A sheet of scacchite (MnCl2) (space group R-3m) (2 layers) was studied in LDA (VWN)+U (remark: not the ground state), where its max. atomic spin moment m_s equals 4.571 μB. NiO (nickel oxide) (space group R-3m, no. 166) was studied in PBE+U, where its max. atomic spin moment m_s equals 1.620 μB. In experiments on NiO (R-3m), the ordered moment is 1.8 μB (NaCl type, rhombohedrally distorted, for Ni).